GeSe₂ (germanium(IV) selenide) (space group Pa3̄, no. 205) by r²SCAN (remark: doubtful: it includes the strain energy of another functional's geometry) → relative total energy (I4̄2d phase taken as zero) 261.2 meV per atom
ZnGeAs₂ (zinc germanium diarsenide) (space group R3m, no. 160) by PBEsol (remark: doubtful: it includes the strain energy of another functional's geometry) → relative total energy (I4̄2d phase taken as zero) 59.32 meV per atom
CdSnAs₂ (cadmium tin diarsenide) (space group P4̄m2, no. 115) by PBE (remark: doubtful: it includes the strain energy of another functional's geometry) → relative total energy (I4̄2d phase taken as zero) 23.46 meV per atom
2H-SnS2 (space group P-3m1) by LDA → relative total energy (I4̄2d phase taken as zero) -120.3 meV per atom
chalcopyrite copper thiogallate, started as Cc by PBE+U → relative total energy (I4̄2d phase taken as zero) 0.000 meV per atom
CuInS₂ (copper indium disulfide) (space group P3m1, no. 156) by MS2 (remark: doubtful: it includes the strain energy of another functional's geometry) → relative total energy (I4̄2d phase taken as zero) 76.88 meV per atom
AgAlS2 (space group P3m1) by PET-MAD-S 1.6 (machine-learned potential) → relative total energy (I4̄2d phase taken as zero) 72.55 meV per atom
GeS₂ (germanium disulphide) (space group Pa3̄, no. 205) by PET-MAD-S 1.6 (machine-learned potential) (remark: doubtful: it includes the strain energy of another functional's geometry) → relative total energy (I4̄2d phase taken as zero) 424.9 meV per atom
α-cristobalite SiO2 (space group P41212) by PBE → relative total energy (I4̄2d phase taken as zero) 2.66 meV per atom
SiS₂ (silicon(IV) sulfide) (space group P6₃/mmc, no. 194) by r²SCAN (remark: doubtful: it includes the strain energy of another functional's geometry) → relative total energy (I4̄2d phase taken as zero) 612.6 meV per atom
chalcopyrite AgGaS2 (space group I-42d), started as Cc by PBEsol → relative total energy (I4̄2d phase taken as zero) 0.000 meV per atom